DFT results

Crystal	Symmetry	Theory	Mean distance from P to its nearest neighbour [Å]
triclinic Ga₂In₂B₄AsP₇	P1, #1	GGA-PBEsol	2.005
orthorhombic AgBC₄P₂N₂	Cmm2, #35	HSE	1.533